DFT results

CoNi(001) slab (Pnma), 9.9 Å slab
functional: AM05
remark: doubtful
DOS within ~0.2 eV of EF: 1.234 states/eV per atom
spin polarization P close to the Fermi level: -83.08 %

Cu₂La₃Sn₂(100) slab (Immm), 10.9 Å slab
functional: PBEsol
work function: 3.42 eV

IrMnTi₄ (P4/mmm), Ru-for-Ir substitution, 1 of 4 replaced
functional: r2SCAN
remark: doubtful
total magnetic moment per cell: 4.564 Bohr magnetons

KIrS2 (P-3m1)
functional: PET-MAD-S 1.6 (machine-learned potential)
formation energy: -0.87 eV/atom

HfSe₄Te (C2/m), isolated sheet, 2 ML
functional: HSE06+D3
cleavage energy: 0.24 J m⁻²

Al₆C₅NTi₁₂ (P-31m)
functional: rMS-RPBEl
DOS within ~0.4 eV of EF: 0.391 states/eV per atom
alloy formation enthalpy from the P63/mmc parent compounds Ti₂AlN and Ti₂AlC: -5.624 meV/atom

Al₃CrO₈Zn₂ (R-3m), neutral Zn-site vacancy, 28-atom supercell
functional: r²SCAN+rVV10
total magnetic moment per cell: 4 Bohr magnetons

GdPd₂Si₃ (P6/mmm)
functional: PBEsol
density: 7.788 g/cm³
average nearest-neighbor distance ⟨dNN⟩: 2.621 Å
unit-cell parameter a: 5.231 Å
c: 4.088 Å
average distance from Si to its 8 nearest neighbors: 2.578 Å

η-AuSn4 (Ccce)
functional: MVS
DOS within ~0.2 eV of EF: 0.350 states/eV per atom

Cu₇Pt₄Rh (P-3m1), Al-for-Pt substitution (site 2 of 2), dopant: Al, 6.25%
functional: PBEsol
DOS within ~0.4 eV of EF: 0.545 states/eV per atom

Al₅LaRh (P4/mmm), Hg-for-Al substitution (3-fold site), 1 of 20 replaced
functional: HSE06
DOS within ~0.4 eV of EF: 0.238 states/eV per atom

HgTl(110) slab (Pm-3m), 10.6 Å slab
functional: LDA (VWN)
calculated bandgap: 0.00 eV